Calculated properties

| compound | space group | case | theory | result |
|---|---|---|---|---|
| W2Se3Te | - | sheet, -1.5% uniaxial strain in its plane, at right angles to a shortest lattice vector | PBEsol | elastic strain energy 2.850 meV atom⁻¹; uniaxial stress (tension positive) -1.833 N/m |
| Mn3FeP4 | #6 | +0.75% biaxial strain in the (010) plane | MACE-MPA-0 (machine-learned potential) | elastic strain energy 1.795 meV atom⁻¹; mean in-plane normal stress in the tension-positive convention 3.377 GPa |
| WMoS2Se2 | #187 | -4.5% biaxial strain in the (0001) plane | PET-OMAD-S+D3(BJ) (machine-learned potential) | elastic strain energy 68.25 meV atom⁻¹; mean in-plane normal stress in the tension-positive convention -14.54 GPa |
| Sn3SiO8 | #148 | +3% uniaxial strain along [11-20] | PBE | elastic strain energy 7.851 meV atom⁻¹; applied uniaxial stress (σ > 0 for tension) 8.061 GPa |
| Li2SnN2 | P-3m1 | +1.12% shear strain between [0001] and [1-100] | PBEsol | elastic strain energy 0.360 meV atom⁻¹; τ_shear 1.027 GPa |
| La2Ni2Ga3Al | #38 | +3% biaxial strain in the (010) plane | MACE-MPA-0 (machine-learned potential) | elastic strain energy 16.59 meV atom⁻¹; mean in-plane normal stress in the tension-positive convention 4.138 GPa |
| Sb4Se3Te3 | P-1 | +1% biaxial strain in the (001) plane | PET-OMat-S+D3(BJ) (machine-learned potential) | elastic strain energy 0.878 meV atom⁻¹; mean in-plane normal stress in the tension-positive convention 0.489 GPa |
| Al3As2Sb | I-4m2 | +2% biaxial strain in the (001) plane | LDA | elastic strain energy 6.029 meV atom⁻¹; mean in-plane normal stress in the tension-positive convention 1.948 GPa |
| Na4IrO4 | I4/m | -3.6% uniaxial strain along [110], other dimensions held | SevenNet-0 (machine-learned potential) | elastic strain energy 2.785 meV atom⁻¹; applied uniaxial stress (σ > 0 for tension) -1.877 GPa |
| spinel cadmium indate | #227 | +1.6% biaxial strain in the (001) plane | PET-MAD-S 1.6 (machine-learned potential) | elastic strain energy 2.731 meV atom⁻¹; mean in-plane normal stress in the tension-positive convention 1.946 GPa |
| Ge3SiO8 | #148 | -1.2% biaxial strain in the (0001) plane | SevenNet-l3i5 (machine-learned potential) | elastic strain energy 4.182 meV atom⁻¹; mean in-plane normal stress in the tension-positive convention -6.603 GPa |
| Ti4AlN3 | #194 | +0.8% biaxial strain in the (0001) plane | GFN1-xTB (tight binding) | elastic strain energy 1.542 meV atom⁻¹; mean in-plane normal stress in the tension-positive convention 2.868 GPa |